In2O3 (Ia-3) with Mn on 3.12% of the In sites (9.5×10²⁰ cm⁻³) (periodic array of neutral dopants, site beside 6 O, at the undoped r2SCAN lattice, site symmetry 2, no spin-orbit coupling) was studied in HSE06 on r2SCAN geometries (remark: not checked against measurements; another form is close in energy, and other methods may prefer it), where its mean energy of the minority-spin Mn d level in the conduction band relative to the VBM equals 6.00 eV, its minimum energy of the minority-spin Mn d band within the conduction band, measured from the valence-band edge equals 5.59 eV, its upper band edge of the Mn d level (minority spin) in the CB above the VB edge equals 6.55 eV, its occupation of the minority-spin Mn d state in the CB equals 0.0 % and its on-site Mn contribution to the minority-channel Mn d state in the conduction band equals 66 %.